{"formula": "cubic TiFeSi2", "sg": "No. 225", "case": "on the lattice of MnFeSi2", "xc": "PET-OMat-S (machine-learned potential)", "stiffness matrix element C11 [GPa]": 296.2, "stiffness matrix element C12 [GPa]": 311.3, "stiffness matrix element C44 [GPa]": -6.01}
{"formula": "rhombohedral CsICl6", "sg": "No. 148", "case": "-1.5% biaxial strain in the (0001) plane", "xc": "HSE06+BSE", "Eb^exc of the direct-exciton ground state [eV]": 1.535, "energy of the lowest optically active exciton [eV]": 2.312, "optical absorption threshold at 10 per micron [eV]": 2.216}
{"formula": "orthorhombic PbH3BrClF", "sg": "No. 62", "xc": "DD-RSH-CAM", "calculated smallest valence-to-conduction band gap at the same k-point [eV]": 6.035}
{"formula": "SnGe3S4", "sg": "Pmmm", "xc": "DFT-LDA", "density of electronic states g(E) within roughly 0.2 eV on either side of the Fermi level [states/eV per atom]": 0.026}
{"formula": "In3Ga2Bi5", "sg": "P4/mmm", "xc": "DFT (PBEsol)", "remark": "doubtful", "density of electronic states g(E) within roughly 0.2 eV on either side of the Fermi level [states/eV per atom]": 0.517}
{"formula": "Rh2Pt7", "sg": "Fmmm", "xc": "DFT (r2SCAN)", "density of electronic states g(E) within roughly 0.2 eV on either side of the Fermi level [states/eV per atom]": 1.857, "Hill-averaged shear modulus GH [GPa]": 76.32, "Young's modulus E in the Hill approximation [GPa]": 209.5, "Poisson's ratio (Voigt–Reuss–Hill average)": 0.372, "speed of sound (longitudinal, polycrystalline) [km/s]": 4.398, "S-wave velocity of the polycrystalline material [km/s]": 1.984}
{"formula": "tetragonal Mo3P2", "sg": "No. 127", "xc": "PET-OMat-S (machine-learned potential)", "remark": "doubtful: the cell is unstable against strain in DFT", "stiffness matrix element C11 [GPa]": 178.3, "stiffness matrix element C12 [GPa]": 284.5, "stiffness matrix element C13 [GPa]": 186.0, "stiffness matrix element C33 [GPa]": 279.4, "stiffness matrix element C44 [GPa]": 91.31}
{"formula": "Zr3CrAl2C2", "sg": "P3m1", "xc": "PET-OMat-S (machine-learned potential)", "Hill-averaged shear modulus GH [GPa]": 84.19, "Young's modulus E in the Hill approximation [GPa]": 205.8, "stiffness matrix element C11 [GPa]": 229.8, "stiffness matrix element C12 [GPa]": 70.42, "stiffness matrix element C13 [GPa]": 71.27, "stiffness matrix element C33 [GPa]": 227.1}
{"formula": "rhombohedral Cu8In3Sn", "sg": "No. 160", "xc": "r2SCAN+SOC", "V/N [A^3/atom]": 14.7}
{"formula": "orthorhombic K3AuSn4", "sg": "No. 59", "case": "at 1 GPa", "xc": "PET-OMat-S (machine-learned potential)", "V/N [A^3/atom]": 35.3}
{"formula": "CuFePb", "sg": "P4/nmm", "xc": "rVV10", "frequency of the lowest Γ-point optical mode (negative values denote imaginary frequencies) [cm-1]": 58.96}
{"formula": "CaFeSi2", "sg": "Cmcm", "case": "at 7.5 GPa", "xc": "MACE-MPA-0 (machine-learned potential)", "V/N [A^3/atom]": 16.1}
{"formula": "monoclinic SbBiTe3", "sg": "No. 12", "xc": "r2SCAN+D3(BJ)", "V/N [A^3/atom]": 34.2}
{"formula": "Mg7S5Se2", "sg": "R-3m", "case": "-2.4% biaxial strain in the (0001) plane, other dimensions held", "xc": "mBJ", "hole effective mass (harmonic mean over directions) [m_0]": 0.578}
{"formula": "monoclinic In3GaAl2Sb6", "sg": "No. 8", "case": "Cm order with 67% unlike pairs", "xc": "MS1", "remark": "doubtful: it includes the strain energy of another functional's geometry", "energy relative to the ordered Pm structure [meV per atom]": 0.167}
{"formula": "orthorhombic Ti8SnGeN4O2", "sg": "No. 44", "xc": "DFT (PBEsol)", "V/N [A^3/atom]": 11.4}
{"formula": "orthorhombic RbAg3I6", "sg": "No. 65", "case": "at 3 GPa", "xc": "DFT-LDA", "density of electronic states g(E) within roughly 0.2 eV on either side of the Fermi level [states/eV per atom]": 0.568}
{"formula": "orthorhombic Hf5ZrMnZn5", "sg": "No. 44", "xc": "DFT (r2SCAN)", "density of electronic states g(E) within roughly 0.4 eV on either side of the Fermi level [states/eV per atom]": 0.444}
{"formula": "MnFe2Si", "sg": "Fm-3m", "case": "+3% biaxial strain in the (001) plane, other dimensions held", "xc": "MS-B86bl", "density of electronic states g(E) within roughly 0.2 eV on either side of the Fermi level [states/eV per atom]": 0.571, "Fermi-surface average of vF [10⁵ m/s]": 1.746, "spin polarisation in the vicinity of the Fermi level [%]": 99.21, "maximum local spin moment [μ_B]": 2.726, "mean biaxial stress (tension positive) [GPa]": 12.54}
{"formula": "monoclinic Bi2Ge2Se7", "sg": "No. 12", "xc": "DFT (PBEsol)", "V/N [A^3/atom]": 29.5}
{"formula": "thiospinel NiRh2S4", "xc": "PBEsol+DMFT", "calculated band gap [eV]": 0.00}
{"formula": "rhombohedral MnFeF6", "sg": "No. 148", "xc": "DFT (PBEsol)", "remark": "not the ground state", "compression modulus [GPa]": 13}
{"formula": "rhombohedral La2NiCdO6", "sg": "No. 146", "case": "R3 order with 71% unlike pairs", "xc": "optB86b-vdW+U", "calculated band gap [eV]": 1.48}
{"formula": "orthorhombic ScTiNO2", "sg": "No. 74", "xc": "MACE-MPA-0 (machine-learned potential)", "frequency of the lowest Γ-point optical mode (negative values denote imaginary frequencies) [cm-1]": -294.9}